Computed values

DFT (r2SCAN) gives La3Sn4Zn4 (Immm, no. 71) a volume of 25 Å³ per atom.
DFT (r2SCAN) gives GeS3Y (P2_1/c, no. 14) a volume of 22 Å³ per atom.
DFT (r2SCAN) gives K2DyHoO4 (P2/m) a volume of 16 Å³ per atom.
DFT (r2SCAN) predicts that Ba6MgZn5 (Cmmm, no. 65) has a volume of 35 Å³ per atom.
DFT (r2SCAN) predicts that Au2C2La5 (Pbam, no. 55) has a volume of 26 Å³ per atom.
DFT (r2SCAN) predicts that C2Mn2Y (Fddd, no. 70) has a volume of 12 Å³ per atom.
DFT (r2SCAN) gives Pd3CuBe2 (P4/mmm) a volume of 12 Å³ per atom.
DFT (r2SCAN) predicts that Ge3OZr5 (P6_3/mcm, no. 193) has a volume of 17 Å³ per atom.